r2SCAN meta-GGA run on NbVMn2, (110) film, about 10 Å thick, with Fe for the outermost Mn finished: DOS within ~0.2 eV of EF = 0.594 states/eV per atom
HSE03 run on InAl5 (110) (space group P4/mmm), film thickness 10.4 Å finished: WF = 4.18 eV
GGA-PBEsol run on MgSn5 (space group P-62m) (remark: doubtful) finished: DOS within ~0.4 eV of EF = 0.501 states/eV per atom
r2SCANh run on SnSi5N8 (space group Pm), Ge_Si center (site 5 of 5), 1 out of 10 finished: calculated largest gap near EF = 4.244 eV, calculated energy gap between occupied and unoccupied states = 4.244 eV
GGA-PBEsol run on SrBiO3 (11-20) (space group R-3), film thickness 9.1 Å finished: IP = 5.31 eV
GGA-PBEsol run on MgCd3Zn2Te6 (space group Cm) finished: formation energy from the elements = -0.44 eV atom⁻¹
r2SCAN meta-GGA run on Ti2IrRhCo2Al2 (space group P-4m2), neutral V_Rh center, 32-atom simulation cell, with respect to the elemental phases finished: formation enthalpy = 2.97 eV
r2SCAN meta-GGA run on tetragonal perovskite potassium niobate, F_O center (next to 2 Nb), 1 out of 24 finished: ΔV/V (per-atom volumes) = -0.357 %
r2SCAN meta-GGA run on Rh5CuAl4 (110) (space group P4/mmm), film thickness 8.4 Å finished: average nearest-neighbour interatomic distance = 2.515 Å, separation of the film's two opposite outermost atomic planes = 6.367 Å, closest atom–atom distance = 2.454 Å
GGA-PBEsol run on Fe14CoPt (space group Pm-3m), neutral Pt_Fe center (site 3 of 3), 32 atoms per supercell finished: DOS within ~0.4 eV of EF = 0.854 states/eV per atom, spin polarization near EF = 0.19 %, net spin magnetisation per cell = 71.89 μ_B, largest atomic spin magnetic moment = 2.616 μ_B
rVV10 run on AgAl4InSe8 (space group P-42m) (remark: doubtful: it includes the strain energy of another functional's geometry) finished: AgIn5Se8–AgAl5Se8 mixing energy (P-42m endmembers as reference) = 0.777 meV atom⁻¹
r2SCAN+D3(BJ) run on Hf3Ti2Se9Te (space group P3m1), Nb substituting for Hf (site 1 of 3), 1 in 9 finished: unit cell dimension a = 3.676 Å, c-axis lattice parameter = 30.99 Å, average of the 6 shortest interatomic distances from the doping site = 2.623 Å, ΔV/V (per-atom volumes) = -1.222 %
GGA-PBEsol run on WMn2Si (space group Fm-3m), (110) surface, 8.1 Å film finished: surface formation energy = 3.02 J/m²
HSE06 hybrid DFT run on MnFe5Pt2Ni8 (space group P1) (remark: doubtful: it includes the strain energy of another functional's geometry) finished: Fe3PtNi4–Mn3PtNi4 mixing energy (C2/m endmembers as reference) = 16.11 meV atom⁻¹
MN15-L run on theta-Al2Cu (space group I4/mcm), Ni_Al center, 6.25% Ni doping finished: DOS within ~0.4 eV of EF = 0.324 states/eV per atom
HSE06 hybrid DFT run on RbMnVBr6 (space group P312), (11-20) surface, 13.3 Å film finished: EA = 5.03 eV